Calculated properties

antiparallel bilayer of MgCl2 on PtSe2 with AbC CbA stacking, stacking listed bottom to top, anions in uppercase, layers strained to a common in-plane lattice constant
functional: LDA
remark: not checked against measurements
energy relative to AbC AcB stacking: 43.17 meV per unit cell
interlayer spacing between the facing atomic planes: 3.692 Å
electrostatic potential step (vacuum above minus below): 99.3 mV